Simulation summary

Formula & System & Functional & Remark & Result \\
\hline
gas-phase oxidative addition Pt(CH3)2(cod) + CH4 → PtH(CH3)3(cod) & cod: 1,5-cyclooctadiene & transition-state theory with Eckart tunneling on PBE0-D3(BJ)//ωB97X-D3(BJ) & the same calculation in ωB97M-V missed its lab check on rates; may be far slower at low pressure & log10 of the rate constant in cm³ molecule⁻¹ s⁻¹ (100 °C, high-pressure limit) -41.8; log10 of the rate constant in cm³ molecule⁻¹ s⁻¹ (200 °C, high-pressure limit) -35.8; log10 of the rate constant in cm³ molecule⁻¹ s⁻¹ (300 °C, high-pressure limit) -31.9; log10 of the rate constant in cm³ molecule⁻¹ s⁻¹ (400 °C, high-pressure limit) -29.1 \\
protolytic elimination of HN(CH$_3$)$_2$ from SiH$_3$N(CH$_3$)$_2$ + HCOOH to form SiH$_3$OCHO in the gas phase & - & transition-state theory with Eckart tunneling on PW6B95-D3(BJ)//ωB97X-D3(BJ) & the same calculation in ωB97M-V missed its lab check on rates; overstated, as the saddle lies below the reactants & log10 of the rate constant in cm³ molecule⁻¹ s⁻¹ (100 °C, high-pressure limit) -12.5; log10 of the rate constant in cm³ molecule⁻¹ s⁻¹ (200 °C, high-pressure limit) -13.0; log10 of the rate constant in cm³ molecule⁻¹ s⁻¹ (300 °C, high-pressure limit) -13.3; log10 of the rate constant in cm³ molecule⁻¹ s⁻¹ (400 °C, high-pressure limit) -13.5 \\
protolytic elimination of HCl from SiH$_2$Cl$_2$ + (CH$_3$)$_3$CNH$_2$ to form SiH$_2$ClNHC(CH$_3$)$_3$ in the gas phase & - & transition-state theory with Eckart tunneling on PW6B95-D3(BJ)//ωB97X-D3(BJ) & the same calculation in ωB97M-V missed its lab check on rates & log10 of the rate constant in cm³ molecule⁻¹ s⁻¹ (100 °C, high-pressure limit) -17.9; log10 of the rate constant in cm³ molecule⁻¹ s⁻¹ (200 °C, high-pressure limit) -17.3; log10 of the rate constant in cm³ molecule⁻¹ s⁻¹ (300 °C, high-pressure limit) -16.9; log10 of the rate constant in cm³ molecule⁻¹ s⁻¹ (400 °C, high-pressure limit) -16.6 \\
protolytic elimination of HCl from SiCl$_4$ + HCOOH to form SiCl$_3$OCHO in the gas phase & - & transition-state theory with Eckart tunneling on r²SCAN-D4//ωB97X-D3(BJ) & the same calculation in ωB97M-V missed its lab check on rates & log10 of the rate constant in cm³ molecule⁻¹ s⁻¹ (100 °C, high-pressure limit) -24.0; log10 of the rate constant in cm³ molecule⁻¹ s⁻¹ (200 °C, high-pressure limit) -22.0; log10 of the rate constant in cm³ molecule⁻¹ s⁻¹ (300 °C, high-pressure limit) -20.7; log10 of the rate constant in cm³ molecule⁻¹ s⁻¹ (400 °C, high-pressure limit) -19.7 \\
bimolecular oxidative-addition reaction between Pt(CH$_3$)$_2$(CO)$_2$(g) and HCl(g) producing PtH(CH$_3$)$_2$Cl(CO)$_2$(g) & - & transition-state theory with Eckart tunneling on r²SCAN-D4//ωB97X-D3(BJ) & the same calculation in ωB97M-V missed its lab check on rates; may be far slower at low pressure & log10 of the rate constant in cm³ molecule⁻¹ s⁻¹ (100 °C, high-pressure limit) -33.3; log10 of the rate constant in cm³ molecule⁻¹ s⁻¹ (200 °C, high-pressure limit) -29.1; log10 of the rate constant in cm³ molecule⁻¹ s⁻¹ (300 °C, high-pressure limit) -26.3; log10 of the rate constant in cm³ molecule⁻¹ s⁻¹ (400 °C, high-pressure limit) -24.3 \\
addition MoO$_2$Cl$_2$(g) + BH$_3$(g) → MoH(O)(BH$_2$O)Cl$_2$(g) & - & transition-state theory with Eckart tunneling on r²SCAN-D4//ωB97X-D3(BJ) & not checked against measurements; in ωB97M-V at 300 °C it's limited by collisions, so only an upper bound; overstated, as the saddle lies below the reactants; may be far slower at low pressure & log10 of the rate constant in cm³ molecule⁻¹ s⁻¹ (100 °C, high-pressure limit) -9.2; log10 of the rate constant in cm³ molecule⁻¹ s⁻¹ (200 °C, high-pressure limit) -9.2; log10 of the rate constant in cm³ molecule⁻¹ s⁻¹ (300 °C, high-pressure limit) -9.2; log10 of the rate constant in cm³ molecule⁻¹ s⁻¹ (400 °C, high-pressure limit) -9.4 \\
the gas-phase protolysis Rh(CH2CHCH2)3 + HCl → Rh(CH2CHCH2)2Cl + CH3CHCH2 & - & transition-state theory with Eckart tunneling on PBE0-D3(BJ)//ωB97X-D3(BJ) & the same calculation in ωB97M-V missed its lab check on rates & log10 of the rate constant in cm³ molecule⁻¹ s⁻¹ (100 °C, high-pressure limit) -17.3; log10 of the rate constant in cm³ molecule⁻¹ s⁻¹ (200 °C, high-pressure limit) -16.5; log10 of the rate constant in cm³ molecule⁻¹ s⁻¹ (300 °C, high-pressure limit) -16.0; log10 of the rate constant in cm³ molecule⁻¹ s⁻¹ (400 °C, high-pressure limit) -15.6 \\
addition RuOF$_4$(g) + CH$_3$OH(g) → Ru(CH$_3$O)(OH)F$_4$(g) & - & transition-state theory with Eckart tunneling on PW6B95-D3(BJ)//ωB97X-D3(BJ) & not checked against measurements; spin-contaminated; needs a change of spin, so may be far slower; may be far slower at low pressure & log10 of the rate constant in cm³ molecule⁻¹ s⁻¹ (100 °C, triplet path, high-pressure limit) -25.6; log10 of the rate constant in cm³ molecule⁻¹ s⁻¹ (200 °C, triplet path, high-pressure limit) -23.0; log10 of the rate constant in cm³ molecule⁻¹ s⁻¹ (300 °C, triplet path, high-pressure limit) -21.3; log10 of the rate constant in cm³ molecule⁻¹ s⁻¹ (400 °C, triplet path, high-pressure limit) -20.0 \\
vapor-phase conversion of Cu(acac)2 and Zn(C$_2$H$_5$)$_2$ into Cu(C$_2$H$_5$)(acac) and Zn(C$_2$H$_5$)(acac) via exchange of ligands & acac: acetylacetonate & transition-state theory with Eckart tunneling on r²SCAN-D4//ωB97X-D3(BJ) & not checked against measurements; overstated, as the saddle lies below the reactants & log10 of the rate constant in cm³ molecule⁻¹ s⁻¹ (100 °C, high-pressure limit) -13.2; log10 of the rate constant in cm³ molecule⁻¹ s⁻¹ (200 °C, high-pressure limit) -13.8; log10 of the rate constant in cm³ molecule⁻¹ s⁻¹ (300 °C, high-pressure limit) -14.2; log10 of the rate constant in cm³ molecule⁻¹ s⁻¹ (400 °C, high-pressure limit) -14.4 \\
WOF$_4$ + Zn(C$_2$H$_5$)$_2$ → WO(C$_2$H$_5$)F$_3$ + Zn(C$_2$H$_5$)F (gas-phase ligand exchange) & - & transition-state theory with Eckart tunneling on PBE0-D3(BJ)//ωB97X-D3(BJ) (ωB97X-V for some structures) & not checked against measurements & log10 of the rate constant in cm³ molecule⁻¹ s⁻¹ (100 °C, high-pressure limit) -18.8; log10 of the rate constant in cm³ molecule⁻¹ s⁻¹ (200 °C, high-pressure limit) -18.1; log10 of the rate constant in cm³ molecule⁻¹ s⁻¹ (300 °C, high-pressure limit) -17.6; log10 of the rate constant in cm³ molecule⁻¹ s⁻¹ (400 °C, high-pressure limit) -17.3 \\
the gas-phase reaction HfCpCl3 + C6H5OH → Hf(OC6H5)Cl3 + CpH & second reactant: a molecular model of a phenolic hydroxyl; surface modeled: an oxidised carbon mask, or a resist & transition-state theory with Eckart tunneling on ωB97M-V//ωB97X-D3(BJ) & not checked against measurements & log10 of the rate constant in cm³ molecule⁻¹ s⁻¹ (100 °C, high-pressure limit) -26.7; log10 of the rate constant in cm³ molecule⁻¹ s⁻¹ (200 °C, high-pressure limit) -24.5; log10 of the rate constant in cm³ molecule⁻¹ s⁻¹ (300 °C, high-pressure limit) -23.1; log10 of the rate constant in cm³ molecule⁻¹ s⁻¹ (400 °C, high-pressure limit) -22.0 \\
TiF$_4$ + SiH$_2$Cl$_2$ → TiHF$_3$ + SiHCl$_2$F (gas-phase ligand exchange) & - & transition-state theory with Eckart tunneling on r²SCAN-D4//ωB97X-D3(BJ) & not checked against measurements & log10 of the rate constant in cm³ molecule⁻¹ s⁻¹ (100 °C, high-pressure limit) -26.8; log10 of the rate constant in cm³ molecule⁻¹ s⁻¹ (200 °C, high-pressure limit) -24.2; log10 of the rate constant in cm³ molecule⁻¹ s⁻¹ (300 °C, high-pressure limit) -22.5; log10 of the rate constant in cm³ molecule⁻¹ s⁻¹ (400 °C, high-pressure limit) -21.2 \\